Simulation summary

formula  case  theory  remark  non-dissociative adsorption energy (negative if bound) [eV]
amorphous Si3N4 with 4.3 NH2 and 4.3 NH per nm²  Mo(CO)6 adsorbed on a full inhibitor layer of acetic acid (bound by AcOH + NH2* → C2H3O2* + NH3; 4.3 per nm²), less one molecule per cell,, 1.16 nm² cell  r2SCAN+rVV10  not checked against measurements; one patch of a glass that a learned potential made; the slab has a lower form  -0.63
a-SiO2 with an OH site density of 4.1 sites/nm²  tricarbonyl(trimethylenemethane)ruthenium adsorbed on a full inhibitor layer of 2,2,6,6-tetramethyl-3,5-heptanedione (enol) (bound by Hthd + OH* → C11H19O2* + H2O; 1.4 per nm²), less one molecule per cell,, 1.45 nm² cell  optB88-vdW//r2SCAN+rVV10  not checked against measurements; one patch of a glass that a learned potential made; the slab has a lower form  -1.03
clean ruthenium (0001) surface  HfI4 adsorbed on a full inhibitor layer of aniline (bound by aniline → C6H6N* + ½ H2; 1.9 per nm²), less one molecule per cell,, 1.57 nm² cell  rev-vdW-DF2//r2SCAN+rVV10  not checked against measurements  -4.62
clean tungsten (110) surface  HfI4 adsorbed on a full inhibitor layer of trimethoxy(propyl)silane (bound by Si(nPr)(OMe)3 → SiC5H13O2* + CH2O* + ½ H2; 2.0 per nm²), less one molecule per cell,, 1.48 nm² cell  r2SCAN+rVV10  not checked against measurements; the reference layer relaxed to a lower form  -4.64